compound & space group & case & functional & remark & result \\
\hline
wurtzite AlN & P6$_{3}$mc, #186 & $\mathrm{Ge_{Al}}$-$\mathrm{N_{i}}$ pair, energetically preferred configuration in each charge state & DD-r2SCAN & not checked against measurements & lowest principal value of the elastic dipole (positive if it expands the crystal) (charge -2, Fermi level at the valence band top) 12.2 eV; middle principal value of the elastic dipole (positive if it expands the crystal) (charge -2, Fermi level at the valence band top) 18.1 eV; highest principal value of the elastic dipole (positive if it expands the crystal) (charge -2, Fermi level at the valence band top) 29.1 eV \\
diamond-cubic Ge & Fd-3m, #227 & $\mathrm{Ni_{i}}$, energetically preferred configuration in each charge state & HSE06 & - & lowest principal value of the elastic dipole (positive if it expands the crystal) (charge 0) 2.3 eV; middle principal value of the elastic dipole (positive if it expands the crystal) (charge 0) 2.3 eV; highest principal value of the elastic dipole (positive if it expands the crystal) (charge 0) 4.7 eV \\
monoclinic HfO$_{2}$ & P2$_{1}$/c, #14 & $\mathrm{Ir_{i}}$, energetically preferred configuration in each charge state & HSE06 & not checked against measurements & lowest principal value of the elastic dipole (positive if it expands the crystal) (charge +1, Fermi level at the valence band top) 6.4 eV; middle principal value of the elastic dipole (positive if it expands the crystal) (charge +1, Fermi level at the valence band top) 12.7 eV; highest principal value of the elastic dipole (positive if it expands the crystal) (charge +1, Fermi level at the valence band top) 22.1 eV \\
ordered Hf$_{0.5}$Zr$_{0.5}$O$_{2}$ & Pc, #7 & $\mathrm{F_{i}}$, atomically ordered alloy, minimum-energy site along the migration pathway & GGA-PBEsol & a rival form or path lies close; not checked against measurements & lowest principal value of the elastic dipole (positive if it expands the crystal) (charge -1, Fermi level at the valence band top) 1.9 eV; middle principal value of the elastic dipole (positive if it expands the crystal) (charge -1, Fermi level at the valence band top) 6.6 eV; highest principal value of the elastic dipole (positive if it expands the crystal) (charge -1, Fermi level at the valence band top) 14.1 eV \\
cubic O$_{3}$Y$_{2}$ & - & $\mathrm{Cu_{Y}}$, energetically preferred configuration in each charge state & DD-r2SCAN & the supercell may bias an open shell's anisotropy; not checked against measurements & lowest principal value of the elastic dipole (positive if it expands the crystal) (charge 0) -14.7 eV; middle principal value of the elastic dipole (positive if it expands the crystal) (charge 0) -14.7 eV; highest principal value of the elastic dipole (positive if it expands the crystal) (charge 0) -10.8 eV \\
beta-Si3N4 & P63/m & interstitial Au, in its lowest form at each charge & r²SCAN & not checked against measurements & lowest principal value of the elastic dipole (positive if it expands the crystal) (charge +1, Fermi level at the valence band top) 3.9 eV; middle principal value of the elastic dipole (positive if it expands the crystal) (charge +1, Fermi level at the valence band top) 9.5 eV; highest principal value of the elastic dipole (positive if it expands the crystal) (charge +1, Fermi level at the valence band top) 9.5 eV \\
O$_{4}$SiZr & I4$_{1}$/amd, #141 & $\mathrm{Na_{i}}$, lowest-energy structure on the migration pathway & HSE06 & not checked against measurements & lowest principal value of the elastic dipole (positive if it expands the crystal) (charge +1, Fermi level at the valence band top) 3.5 eV; middle principal value of the elastic dipole (positive if it expands the crystal) (charge +1, Fermi level at the valence band top) 10.7 eV; highest principal value of the elastic dipole (positive if it expands the crystal) (charge +1, Fermi level at the valence band top) 16.8 eV \\
beta-Ga$_{2}$O$_{3}$ & - & $\mathrm{Ge_{Ga}}$-$\mathrm{Va_{Ga}}$ pair, lowest-energy structure on the migration pathway & r²SCAN & not checked against measurements & lowest principal value of the elastic dipole (positive if it expands the crystal) (charge -2, Fermi level at the valence band top) -13.2 eV; middle principal value of the elastic dipole (positive if it expands the crystal) (charge -2, Fermi level at the valence band top) 3.4 eV; highest principal value of the elastic dipole (positive if it expands the crystal) (charge -2, Fermi level at the valence band top) 7.2 eV \\
beta-CSi & - & $\mathrm{O_{C}}$-$\mathrm{P_{Si}}$ pair, energetically preferred configuration in each charge state & DD-r2SCAN & the pair may not be bound; not checked against measurements & lowest principal value of the elastic dipole (positive if it expands the crystal) (charge +3, Fermi level at the valence band top) -7.2 eV; middle principal value of the elastic dipole (positive if it expands the crystal) (charge +3, Fermi level at the valence band top) -7.2 eV; highest principal value of the elastic dipole (positive if it expands the crystal) (charge +3, Fermi level at the valence band top) 6.9 eV \\
Si-I & - & $\mathrm{Zn_{Si}}$-$\mathrm{Cu_{i}}$ pair, energetically preferred configuration in each charge state & r²SCAN & the spin is unsure & lowest principal value of the elastic dipole (positive if it expands the crystal) (charge +1, Fermi level at the valence band top) 1.1 eV; middle principal value of the elastic dipole (positive if it expands the crystal) (charge +1, Fermi level at the valence band top) 1.1 eV; highest principal value of the elastic dipole (positive if it expands the crystal) (charge +1, Fermi level at the valence band top) 11.0 eV \\
sapphire (Al$_{2}$O$_{3}$) & - & $\mathrm{Na_{Al}}$, energetically preferred configuration in each charge state & DD-r2SCAN & the supercell may bias an open shell's anisotropy; not checked against measurements & lowest principal value of the elastic dipole (positive if it expands the crystal) (charge 0) 13.5 eV; middle principal value of the elastic dipole (positive if it expands the crystal) (charge 0) 16.7 eV; highest principal value of the elastic dipole (positive if it expands the crystal) (charge 0) 17.7 eV \\
α-quartz SiO2 & P3221 & vacancy of Si, in its lowest form at each charge & HSE06 & depends on the cell's size; not checked against measurements & lowest principal value of the elastic dipole (positive if it expands the crystal) (charge 0) -25.3 eV; middle principal value of the elastic dipole (positive if it expands the crystal) (charge 0) -1.9 eV; highest principal value of the elastic dipole (positive if it expands the crystal) (charge 0) 12.4 eV \\
ZB AsGa & - & $\mathrm{O_{i}}$, lowest-energy structure on the migration pathway & GGA-PBEsol & the same calculation in r2SCAN missed its lab check & lowest principal value of the elastic dipole (positive if it expands the crystal) (charge 0) 2.4 eV; middle principal value of the elastic dipole (positive if it expands the crystal) (charge 0) 2.5 eV; highest principal value of the elastic dipole (positive if it expands the crystal) (charge 0) 11.5 eV \\
GaInO$_{4}$Zn & P2/m, #10 & $\mathrm{Si_{Ga}}$-$\mathrm{Va_{O}}$ pair, cation-ordered structure, lowest-energy configuration for each charge state & HSE06 & the pair may not be bound; not checked against measurements & lowest principal value of the elastic dipole (positive if it expands the crystal) (charge +3, Fermi level at the valence band top) -4.6 eV; middle principal value of the elastic dipole (positive if it expands the crystal) (charge +3, Fermi level at the valence band top) 5.0 eV; highest principal value of the elastic dipole (positive if it expands the crystal) (charge +3, Fermi level at the valence band top) 18.2 eV \\
hexagonal GaN & - & $\mathrm{Mg_{Ga}}$, energetically preferred configuration in each charge state & DD-r2SCAN & not checked against measurements & lowest principal value of the elastic dipole (positive if it expands the crystal) (charge -1, Fermi level at the valence band top) 3.5 eV; middle principal value of the elastic dipole (positive if it expands the crystal) (charge -1, Fermi level at the valence band top) 3.5 eV; highest principal value of the elastic dipole (positive if it expands the crystal) (charge -1, Fermi level at the valence band top) 5.1 eV \\
Si2N2O & Cmc21 & O on N's site next to a vacancy of Si, in its lowest form at each charge & DD-r2SCAN & the supercell may bias an open shell's anisotropy; not checked against measurements & lowest principal value of the elastic dipole (positive if it expands the crystal) (charge 0) -33.2 eV; middle principal value of the elastic dipole (positive if it expands the crystal) (charge 0) -5.3 eV; highest principal value of the elastic dipole (positive if it expands the crystal) (charge 0) 4.7 eV \\
monoclinic O$_{2}$Zr & P2$_{1}$/c, #14 & $\mathrm{Zn_{i}}$, lowest-energy structure on the migration pathway & HSE06 & a rival form or path lies close; not checked against measurements & lowest principal value of the elastic dipole (positive if it expands the crystal) (charge +2, Fermi level at the valence band top) 0.6 eV; middle principal value of the elastic dipole (positive if it expands the crystal) (charge +2, Fermi level at the valence band top) 10.8 eV; highest principal value of the elastic dipole (positive if it expands the crystal) (charge +2, Fermi level at the valence band top) 16.9 eV \\
α-MoSi$_{2}$ & I4/mmm, #139 & $\mathrm{Co_{Mo}}$ & r²SCAN & not checked against measurements & lowest principal value of the elastic dipole (positive if it expands the crystal) -7.1 eV; middle principal value of the elastic dipole (positive if it expands the crystal) -2.8 eV; highest principal value of the elastic dipole (positive if it expands the crystal) -2.8 eV \\
rutile GeO$_{2}$ & P4$_{2}$/mnm, #136 & $\mathrm{Mo_{Ge}}$, energetically preferred configuration in each charge state & r²SCAN & the supercell may bias an open shell's anisotropy; not checked against measurements & lowest principal value of the elastic dipole (positive if it expands the crystal) (charge 0) 7.6 eV; middle principal value of the elastic dipole (positive if it expands the crystal) (charge 0) 10.6 eV; highest principal value of the elastic dipole (positive if it expands the crystal) (charge 0) 16.3 eV \\
wurtzite ZnO & P63mc & N on O's site next to N on O's site, in its lowest form at each charge & DD-r2SCAN & the pair may not be bound; not checked against measurements & lowest principal value of the elastic dipole (positive if it expands the crystal) (charge -2, Fermi level at the valence band top) 1.4 eV; middle principal value of the elastic dipole (positive if it expands the crystal) (charge -2, Fermi level at the valence band top) 2.3 eV; highest principal value of the elastic dipole (positive if it expands the crystal) (charge -2, Fermi level at the valence band top) 2.8 eV \\